formula  symmetry  case  experiment  functional  remark  result
CdZnTe2  P3m1  -1.5% biaxial strain in the (0001) plane  -  PET-OMAD-S (machine-learned potential)  without LO-TO splitting  highest phonon wavenumber at q = 0 (without LO–TO splitting) 178 1/cm
In4Se3  Pnnm  +1.2% biaxial strain in the (001) plane  unstrained In4Se3 (Pnnm): band gap = 0.65 eV (approximate)  HSE03  doubtful: the step to a band edge, which was taken from another method's bands, may not hold here  calculated Eg 0.2 eV
Ni6In2BiSb  Pmm2  +1% biaxial strain in the (100) plane  -  r²SCAN  -  distance from Sb to its farthest first-shell neighbor 2.717 Å; (100) out-of-plane strain -0.963 %
CsICl2  R-3m  +4.5% shear strain between [0001] and [1-100]  -  GW (G0W0@PBE)  -  calculated Eg^dir 4.717 eV
SiC  P63mc  -0.5% biaxial strain in the (0001) plane  -  PET-OMat-S (machine-learned potential)  -  strain-induced change in total energy 0.954 meV/atom; average in-plane stress (σxx + σyy)/2 (tensile > 0) -2.946 GPa
Ba2CuSe3  P-6  -  -  MS2  -  Fermi-level density of states 1.489 states/eV per atom
GeSc4Te7  P-3m1  -  -  LDA (VWN)  -  mh* (harmonic average over directions) 0.392 m_0
Al2AsSb  R3m  -  -  r²SCAN  doubtful: it includes the strain energy of another functional's geometry  formation energy -0.4 eV/atom